Simulation summary

## ordered In0.25Ga0.25Al0.5Sb0.5As0.5 in Cm, no. 8
DFT-HSE06 results
remark: without LO-TO splitting
maximum zone-center phonon frequency (no LO-TO splitting): 340 cm-1

## FeAuF6 (iron gold fluoride) in R-3, no. 148, biaxially strained by +0.8% in the (10-10) plane
DFT-r2SCAN results
min. optical phonon freq. at Γ (imag. as negative): 110.3 cm-1

## SrMg2Sb2 in I4/mmm, on the lattice of SrMg2Bi2
MN15-L results
lowest photon energy hν with α ≥ 10 μm⁻¹: 1.681 eV
reflectance at 589 nm: 43.09 %
index of refraction at 589 nm: 4.283
extinction coefficient k at 589 nm: 1.482
index of refraction at 193 nm: 0.740
extinction coefficient k at 193 nm: 1.981

## Sr-La-Ag-Ga compound SrLaAg2Ga2 in P-3m1, no. 164
DFT-HSE06 results
remark: doubtful: it relaxed to a cell whose proportions differ from the given one's by over 8%
min. optical phonon freq. at Γ (imag. as negative): 72.36 cm-1

## Mg-La-Ni-Bi compound MgLaNi2Bi2 in P-3m1, no. 164
DFT-r2SCAN results
heat of formation: -0.41 eV atom⁻¹

## K3SbTe4 in I-43m, no. 217
SCAN+rVV10 results
heat of formation: -0.76 eV atom⁻¹

## RbNaZnS2 (rubidium sodium zinc sulfide) in C2/c, no. 15, strained +3.6% in shear between [010] and [100]
DFT-HSE06 results
computed band-gap energy: 3.42 eV

## Sc-Au-In compound Sc4AuIn3 in P4/mmm, no. 123
DFT-PBEsol results
min. optical phonon freq. at Γ (imag. as negative): 58.35 cm-1
phonon resistivity ρph perpendicular to c at room temperature: 40.42 μΩ·cm
c-axis electron-phonon resistivity at room temperature: 41.89 μΩ·cm
e-ph coupling constant: 0.304
electronic mean free path at room temperature: 4.356 nm

## Mg-Pt-Zn compound Mg2PtZn in P4/mmm, no. 123
DFT-PBEsol results
K0: 94 GPa

## TaMo5Rh2 in P-4m2, on the lattice of TaV5Rh2
DFT-HSE06 results
computed band-gap energy: 0.00 eV

## Ta3WCo2 in Fmm2, +1.5% biaxial strain in the (001) plane
DFT-r2SCAN results
min. optical phonon freq. at Γ (imag. as negative): 84.29 cm-1

## Mg-Zr-Fe compound MgZrFe4 in F-43m, no. 216
DFT-HSE06 results
computed band-gap energy: 0.00 eV